Compound  Space group  Method  Energy at which direct absorption first reaches 1 per micrometre [eV]  Calculated offset of the absorption onset above the band gap [eV]  Energy at which direct absorption first reaches 10 per micrometre [eV]  α at 589 nm (direct transitions only) [per μm]  Ideal solar cell efficiency for a 0.5 μm thick absorber with direct absorption only [%]
ZnScF5  C2/c  r²SCAN shifted to the HSE06 gap  8.46  0.46  8.72  0.00  0.0
NaNpO2(OH)2  P212121  r²SCAN shifted to the HSE06 gap  3.97  0.04  4.03  0.00  0.0
C6H4BrNO2  P21/c  r²SCAN+rVV10 shifted to the HSE06 gap  4.41  0.11  4.57  0.00  0.0
FrBaSbS4  P21/m  r²SCAN+rVV10 shifted to the HSE06 gap  3.14  0.04  3.63  0.00  3.1
C12H12Cl2GaN  P21  r²SCAN+rVV10 shifted to the HSE06 gap  3.94  0.02  3.96  0.00  0.0
NiScIO6  P-31c  r²SCAN shifted to the HSE06 gap  4.42  0.59  4.79  0.00  0.0
C13H22N2O2  P-1  r²SCAN+rVV10 shifted to the HSE06 gap  6.13  0.06  6.73  0.00  0.0
C11H11FN2OS  P-1  r²SCAN+rVV10 shifted to the HSE06 gap  4.22  0.09  4.75  0.00  0.0
CsLi2F3  Cmcm  r²SCAN shifted to the HSE06 gap  8.90  0.10  9.65  0.00  0.0
BaCuCmO2(BO3)  P4bm  r²SCAN shifted to the HSE06 gap  3.55  0.74  3.61  0.00  0.9
Ba3W2O9  R-3c  r²SCAN shifted to the HSE06 gap  5.24  0.20  5.41  0.00  0.0
C32H32N2O3  C2  r²SCAN+rVV10 shifted to the HSE06 gap  4.36  0.00  4.44  0.00  0.0
BaMg2Si2O7  C2/c  r²SCAN shifted to the HSE06 gap  6.97  0.49  7.89  0.00  0.0
Y2S6O21  P-1  r²SCAN shifted to the HSE06 gap  7.59  0.20  8.14  0.00  0.0
C7H5Cl2FN2O3  P-1  r²SCAN+rVV10 shifted to the HSE06 gap  4.95  0.08  5.22  0.00  0.0
C14H15FO3S  P-1  r²SCAN+rVV10 shifted to the HSE06 gap  4.40  0.04  4.41  0.00  0.0